r²SCAN run on Li3AlGeO5 (Pna2_1, orthorhombic) finished: wavenumber of the most intense infrared band = 727 cm-1, IIR of the strongest band = 494 km/mol, IR intensity summed over all modes = 5307 km/mol, max. polar LO freq. = 914 cm-1
r2SCAN + SOC run on CsPbBr3 (P4/mbm) finished: undoped electrical conductivity over relaxation time along the a axis at 600 K = 3.5e-05 ×10¹⁸ per Ω m s, undoped electrical conductivity over relaxation time along the a axis at 900 K = 0.0022 ×10¹⁸ per Ω m s, c-axis electrical conductivity per relaxation time σ/τ of the undoped material at 600 K = 5.1e-05 ×10¹⁸ per Ω m s, c-axis electrical conductivity per relaxation time σ/τ of the undoped material at 900 K = 0.0033 ×10¹⁸ per Ω m s
r²SCAN run on L12 TiAl3 (Pm-3m) finished: Ti-projected ⟨ωph⟩ = 222 cm-1, Al-projected ⟨ωph⟩ = 273 cm-1
r2SCAN+rVV10 run on CuZnMnSnSe4 (I-4) finished: phonon free energy Fph(50 K) = 23 meV per atom, phonon free energy Fph(100 K) = 17 meV per atom, phonon free energy Fph(200 K) = -9 meV per atom, phonon free energy Fph(298 K) = -46 meV per atom, phonon free energy Fph(600 K) = -203 meV per atom, phonon free energy Fph(1000 K) = -472 meV per atom
r2SCAN+U run on CoSnTeO6 (P-31c, trigonal), at T = 600 K finished: frequency ω at which the normalized cumulative κL reaches 50% = 70 cm-1, frequency ω at which the normalized cumulative κL reaches 90% = 257 cm-1
r²SCAN run on ZnIn2Se3S (P1, triclinic) finished: explicit (electron-phonon) part of the temperature derivative of the energy gap at 300 K = -0.53 meV/K, electron-phonon zero-point renormalization of the band gap (fixed lattice) = -73 meV, constant-volume vibrational band-gap renormalisation at 300 K = -194 meV
HSE06 + SOC run on SrZnF4 (I4_1/a, tetragonal), conduction-band electrons finished: thermoelectric power (TEP) at 600 K with doping of 1e+18 per cubic centimetre = -508 μV/K, thermoelectric power (TEP) at 600 K with doping of 1e+19 per cubic centimetre = -311 μV/K, thermoelectric power (TEP) at 600 K with doping of 1e+20 per cubic centimetre = -134 μV/K
r2SCAN and r2SCAN+rVV10 run on Sr4BiPO (I4mm) finished: max. polar LO freq. = 366 cm-1
r2SCAN+U run on GaVO3 (Cmcm, orthorhombic), at T = 300 K finished: κL,a = 30 W/(m K), κph ∥ b = 12 W/(m K), phonon thermal conductivity parallel to c = 18 W/(m K)
r2SCAN+rVV10 run on Ba3LaS4 (P2/c, monoclinic) finished: mean atomic volume = 30.3 A^3/atom
HSE06 run on NiNb2O6 (P4_2/mnm, tetragonal) finished: ε∞ = 5.49, optical index n = 2.34, double refraction = 0.109, normal-incidence reflectivity from ε∞ = 0.161, electronic polarizability volume = 14.6 Å³ per formula unit
r²SCAN run on Cr3Pt (Pm-3n), at 600 K finished: frequency ω at which the normalized cumulative κL reaches 50% = 71 cm-1, frequency ω at which the normalized cumulative κL reaches 90% = 226 cm-1
r²SCAN run on Cu2Ga2SeS3 (C2, monoclinic) (remark: signs depend on the cell's orientation) finished: second-order NLO tensor element d23 = 22.0 pm/V, second-order NLO tensor element d14 = 15.9 pm/V, second-order NLO tensor element d22 = 11.0 pm/V, second-order NLO tensor element d16 = -9.24 pm/V
r²SCAN run on CuAlSiSe4 (I-4, tetragonal) finished: average longitudinal optical (LO) phonon energy = 40 meV
r²SCAN run on LaPd2Si2 (I4/mmm), La 3d core level, reference: fcc lanthanum, in space group 225 finished: core-level shift = 0.29 eV, initial-state CLS = -0.61 eV, final-state screening contribution to the chemical shift = 0.90 eV
r2SCAN+rVV10 run on CuInGeSe4 (I-4) finished: isochoric specific heat capacity (298 K) = 0.292 J/(g K)